1. zincblende gallium phosphide, substitutional Re on the Ga site, total magnetization (μB): 0 for q = 0, 1 for q = -1: HISS (remark: such barriers missed their lab check, and real ones can be far lower) electron capture barrier from Marcus theory (initial charge state 0) 0.15 eV